formula & system & functional & remark & molecular E_ads, negative for exothermic adsorption [eV] \\
\hline
amorphous SiO2 with 4.1 OH/nm² & RuO4 adsorbed on a full inhibitor layer of HCOOH (bound by HCOOH + OH* → CHO2* + H2O; 4.1 per nm²), less one molecule per cell,, 1.45 nm² surface unit cell & r²SCAN+rVV10 & not checked against measurements; one patch of a glass that a learned potential made; the slab has a lower form & -0.72 \\